DFT results

With DFT (PBEsol), we obtain for the band of the bend of OH bonded to Si and Zr (one mode per cell) at the reacting site after the step Zr-O-H* + HfCl4 → Zr-O-HfCl3* + HCl (earlier: ZrCl4 binds at O-H and loses Cl as HCl, then H2O replaces the grafted group's Cl with OH, releasing HCl (three times)) on α-cristobalite SiO2(101) with 4.9 single silanols per nm² (1.6 nm² cell) (remark: such values missed their lab check in r2SCAN+rVV10; the product may have lower forms) a harmonic wavenumber of 1048 cm-1.